Simulation summary

Within PBEsol ΔSCF on r2SCAN+rVV10 geometries, a C atom (in C5H5Ni; bonded to H, 2 C and Ni; one of 5 alike) of the adsorbed product of the step O-H* + NiCp2 → O-Ni(C5H5)* + CpH on (101) face of alpha-cristobalite SiO2 carrying 4.9 hydroxyls per square nanometre as single silanols (at a coverage of 0.61/nm²) (remark: not checked against measurements; the product may have lower forms) is found to have a core-level C 1s binding-energy shift (relative to C bonded to 4 H in gaseous CH4) of -0.10 eV.